DFT results

Q: What does B2GP-PLYP-D3(BJ)//ωB97X-D3(BJ) give for the gas-phase dissociative ionization e⁻ + PhCF3 → C7H5F2⁺ (SMILES F[C](F)c1ccccc1) + F + 2 e⁻ (parent molecule: trifluoromethylbenzene) (remark: this method's mean absolute error is over its lab check's limit)?
A: The thermochemical threshold E_th(0 K) is 11.85 eV.

Task: estimate the r²SCAN-D4//ωB97X-D3(BJ) result for the polar dissociation of an isolated CrOF molecule to CrO⁺ and F⁻ by electron impact (remark: not checked against measurements).
Answer: thermochemical threshold E_th(0 K) 10.81 eV

Task: estimate the PBE0-D3(BJ)//ωB97X-D3(BJ) result for the gas-phase dissociative ionization e⁻ + NEtMe → NEt + CH3⁺ + 2 e⁻ (parent molecule: ethylmethylaminyl radical) (remark: not checked against measurements).
Answer: thermochemical threshold E_th(0 K) 13.10 eV

Task: estimate the ωB97M-V//ωB97X-D3(BJ) result for the gas-phase ion-pair formation e⁻ + SnMe4 → SnMe3⁺ + CH3⁻ + e⁻ (remark: not checked against measurements).
Answer: thermochemical threshold E_th(0 K) 9.25 eV

Q: What does B2GP-PLYP-D3(BJ)//ωB97X-D3(BJ) give for the gas-phase electron-impact dissociative ionization SiH2ClBr + e⁻ → Br⁺ + SiH2Cl + 2e⁻ (remark: not checked against measurements)?
A: The thermochemical threshold E_th(0 K) is 15.60 eV.

Task: estimate the PBE0-D3(BJ)//ωB97X-D3(BJ) result for the gas-phase dissociative ionization e⁻ + Ru(EtCp)Me(CO) → RuMe(CO) + EtCp⁺ + 2 e⁻ (remark: not checked against measurements; a ground state's spin is unsure).
Answer: thermochemical threshold E_th(0 K) 11.49 eV

Q: What does B2GP-PLYP-D3(BJ)//ωB97X-D3(BJ) give for the gas-phase ion-pair formation e⁻ + MoF5Cl → MoF4Cl⁺ + F⁻ + e⁻ (remark: not checked against measurements)?
A: The thermochemical threshold E_th(0 K) is 9.76 eV.

Task: estimate the CCSD(T)//ωB97X-D3(BJ) result for the gas-phase electron-impact dissociative ionization HfOI + e⁻ → I⁺ + HfO + 2e⁻ (remark: not checked against measurements; includes a large, rough spin-orbit shift).
Answer: thermochemical threshold E_th(0 K) 12.87 eV

Q: What does ωB97M-V//ωB97X-D3(BJ) give for the reaction SeH(NH2)(g) + e⁻ → SeH⁺(g) + NH2(g) + 2e⁻ (remark: not checked against measurements)?
A: The thermochemical threshold E_th(0 K) is 12.10 eV.

Task: estimate the ωB97M-V//ωB97X-D3(BJ) result for electron-impact ion-pair formation of In⁺ and H⁻ from gas-phase InH (remark: not checked against measurements).
Answer: thermochemical threshold E_th(0 K) 7.48 eV

Task: estimate the ωB97M-V//ωB97X-D3(BJ) result for the polar dissociation of an isolated BF2(NH3) molecule to BF(NH3)⁺ and F⁻ by electron impact (remark: not checked against measurements).
Answer: thermochemical threshold E_th(0 K) 9.31 eV

Q: What does ωB97M-V//ωB97X-D3(BJ) give for the gas-phase dissociative electron attachment e⁻ + SiCl(NH2)2 → SiCl(NH2) + NH2⁻ (remark: not checked against measurements)?
A: The thermochemical threshold E_th(0 K) is 1.69 eV.

Q: What does r²SCAN-D4//ωB97X-D3(BJ) give for the gas-phase dissociative electron attachment e⁻ + MoO2(acac) → MoO(acac) + O⁻ (acac: acetylacetonato) (remark: not checked against measurements; a ground state's spin is unsure)?
A: The thermochemical threshold E_th(0 K) is 5.20 eV.

Task: estimate the PBE0-D3(BJ)//ωB97X-D3(BJ) result for the Cl-loss channel forming CClI2⁻ in DEA to gaseous CCl2I2 (remark: not checked against measurements).
Answer: thermochemical threshold E_th(0 K) 0.55 eV

Task: estimate the r²SCAN-D4//ωB97X-D3(BJ) result for the gas-phase dissociative ionization e⁻ + CoMe → Co + CH3⁺ + 2 e⁻ (remark: not checked against measurements; the double hybrid and the other functionals disagree).
Answer: thermochemical threshold E_th(0 K) 12.51 eV

Task: estimate the PBE0-D3(BJ)//ωB97X-D3(BJ) result for the gas-phase ion-pair formation e⁻ + RuHF3 → RuF3⁺ + H⁻ + e⁻ (remark: not checked against measurements; a ground state's spin is unsure).
Answer: thermochemical threshold E_th(0 K) 12.16 eV

Q: What does ωB97M-V//ωB97X-D3(BJ) give for electron ionization of gaseous Ru(CO)3(N2) with neutral loss of Ru(CO)2(N2) to leave CO⁺ and 2 free electrons (remark: not checked against measurements)?
A: The thermochemical threshold E_th(0 K) is 15.77 eV.

Q: What does PBE0-D3(BJ)//ωB97X-D3(BJ) give for electron-attachment-induced SH loss from gas-phase CH2SH giving CH2⁻ (parent molecule: sulfanylmethyl radical) (remark: not checked against measurements)?
A: The thermochemical threshold E_th(0 K) is 3.33 eV.

Q: What does ωB97M-V//ωB97X-D3(BJ) give for the gas-phase ion-pair formation e⁻ + PH2(OiPr) → PH(OiPr)⁺ + H⁻ + e⁻ (remark: not checked against measurements)?
A: The thermochemical threshold E_th(0 K) is 9.97 eV.

Task: estimate the PBE0-D3(BJ)//ωB97X-D3(BJ) result for the gas-phase ion-pair formation e⁻ + Ir(acac)(C2H4) → Ir(acac)⁻ + C2H4⁺ + e⁻ (acac: acetylacetonato) (remark: not checked against measurements; a ground state's spin is unsure).
Answer: thermochemical threshold E_th(0 K) 12.14 eV

Q: What does B2GP-PLYP-D3(BJ)//ωB97X-D3(BJ) give for the gas-phase dissociative electron attachment e⁻ + TeMeCl → TeMe + Cl⁻ (remark: not checked against measurements)?
A: The thermochemical threshold E_th(0 K) is -0.96 eV.

Q: What does r²SCAN-D4//ωB97X-D3(BJ) give for the gas-phase ion-pair formation e⁻ + MoO2(acac)2 → MoO2(acac)⁺ + acac⁻ + e⁻ (acac: acetylacetonato) (remark: not checked against measurements)?
A: The thermochemical threshold E_th(0 K) is 7.54 eV.

Task: estimate the ωB97M-V//ωB97X-D3(BJ) result for electron-impact dissociative attachment of SbOBr gas forming SbO and Br⁻ (remark: not checked against measurements).
Answer: thermochemical threshold E_th(0 K) -0.47 eV

Q: What does r²SCAN-D4//ωB97X-D3(BJ) give for the reaction GeCl2(OH)(g) + e⁻ → GeCl2⁺(g) + OH(g) + 2e⁻ (remark: not checked against measurements)?
A: The thermochemical threshold E_th(0 K) is 12.29 eV.